Task: estimate the LAK on r²SCAN geometries result for an O atom (neighbours Zn at 2.00 Å (which has 5 O), In at 2.10 Å (4 O), In at 2.30 Å (5 O), In at 2.31 Å (5 O); 2.6 Å from the defect) at an O vacancy (charge 0; the missing O was bonded to 1 In, 1 Ga and 1 Zn; nearest metals Ga at 1.6 Å, Zn at 1.7 Å, In at 2.3 Å, In at 3.0 Å and Zn at 3.1 Å) in amorphous In-Ga-Zn oxide (In:Ga:Zn = 4:2:3) (remark: such values missed their lab check; a learned potential made the glass).
Answer: ¹⁷O NMR quadrupolar coupling parameter C_Q -3.16 MHz and quadrupolar asymmetry parameter ηQ 0.33

Task: estimate the r2SCAN result for a zinc-on-tin substitution next to an antimony-on-tin substitution (Zn_Sn–Sb_Sn) in rutile SnO₂ (P4₂/mnm, #136) (charge state -1) (remark: such values missed their lab check).
Answer: initial-state O 1s BE shift vs. the perfect crystal (avg. of 2 atoms, 1.3 Å from defect center) -0.62 eV, mean O 1s BE shift vs. defect-free bulk in the initial-state approximation (2 atoms 2.6 Å from the defect centre, lower-valued of 2 groups at this distance) -1.00 eV, average initial-state O 1s core-level shift (CLS, binding-energy scale) from pristine bulk for 2 atoms in the shell 2.6 Å from the defect center, higher in value of the shell's 2 environments 0.03 eV, initial-state O 1s BE shift vs. the perfect crystal (avg. of 2 atoms, 3.4 Å from defect center) 0.14 eV, initial-state O 1s BE shift vs. the perfect crystal (avg. of 2 atoms, 3.5 Å from defect center) -1.20 eV and initial-state O 1s BE shift vs. the perfect crystal (avg. of 2 atoms, 3.9 Å from defect center) -0.34 eV